Calculated properties

1. B1 PbTe: AMSET without the carriers' screening of phonons (r2SCAN's bands fitted to HSE06's, with spin-orbit coupling) relative contribution of polar optical phonons to electron scattering in the pure crystal at 300 K 97 %, thermoelectric power factor (PF) anisotropy ratio, best/worst axis, with electron doping optimised for the best axis (AMSET, T = 300 K) 1.0, maximum n-type power factor along the best axis at 300 K (AMSET) 13.0 μW/(cm K²), electrical conductivity σ calculated with AMSET for 10¹⁹ cm⁻³ electron doping at 300 K 1382 S/cm, electron mobility at n = 10¹⁹ cm⁻³ and 300 K (AMSET) 863 cm2/V·s
2. Bi4Se3S3 (space group Pmc21): AMSET without the carriers' screening of phonons (r2SCAN's bands fitted to HSE06's, with spin-orbit coupling) relative contribution of polar optical phonons to electron scattering in the pure crystal at 300 K 97 %, thermoelectric power factor (PF) anisotropy ratio, best/worst axis, with electron doping optimised for the best axis (AMSET, T = 300 K) 2.7, maximum n-type power factor along the best axis at 300 K (AMSET) 6.5 μW/(cm K²), electrical conductivity σ calculated with AMSET for 10¹⁹ cm⁻³ electron doping at 300 K 34 S/cm, electron mobility at n = 10¹⁹ cm⁻³ and 300 K (AMSET) 21 cm2/V·s
3. CuPt-ordered In0.5Ga0.5P: AMSET without the carriers' screening of phonons (r2SCAN's bands fitted to HSE06's, with spin-orbit coupling) relative contribution of polar optical phonons to electron scattering in the pure crystal at 300 K 92 %, thermoelectric power factor (PF) anisotropy ratio, best/worst axis, with electron doping optimised for the best axis (AMSET, T = 300 K) 1.8, maximum n-type power factor along the best axis at 300 K (AMSET) 7.7 μW/(cm K²), electrical conductivity σ calculated with AMSET for 10¹⁹ cm⁻³ electron doping at 300 K 761 S/cm, electron mobility at n = 10¹⁹ cm⁻³ and 300 K (AMSET) 475 cm2/V·s